First-principles data

Compound; Symmetry; Case; Theory; Remark; Result
hexagonal NbRu4MoC6; P-6m2, #187; +4.5% [0001] uniaxial strain, lateral dimensions fixed; GGA-PBEsol; -; "density of states within about 0.4 eV of the Fermi energy 0.554 states/eV per atom; E(ε) − E(0) 45.13 meV per atom; tension-positive uniaxial stress 31.06 GPa"
hexagonal NbWMoC3; P-6m2, #187; P-6m2 ordered phase, 0% dissimilar pairs; r²SCAN; -; density of states within about 0.4 eV of the Fermi energy 0.357 states/eV per atom
BaHfIr6Si4; P6/mmm; -; GGA-PBE; doubtful; density of states within about 0.4 eV of the Fermi energy 0.355 states/eV per atom
monoclinic Be2NiCdAl2; Pm, #6; pressure: 12 GPa; r²SCAN; -; density of states within about 0.4 eV of the Fermi energy 0.334 states/eV per atom